Simulation summary

compound & symmetry & case & functional & remark & d_min(F–Ti), q = +2 [Å] \\
\hline
rhombohedral BaTiO3 & R3m & interstitial F & DD-RSH-CAM & the guest may have taken a host atom's site & 2.09 \\